Simulation summary

Calculations on the F interstitial adjacent to the H interstitial in Ge-I with DFT-HSE06 yield a binding energy Eb (Fermi level at the valence band maximum, energy cost of separating the pair) of 0.63 eV, a binding energy Eb (Fermi level in the middle of the gap, energy cost of separating the pair) of 0.87 eV, a binding energy Eb (Fermi level at the conduction band minimum, energy cost of separating the pair) of 0.27 eV and a binding energy Eb (neutral pair from neutral constituents, energy cost of separating the pair) of 1.54 eV.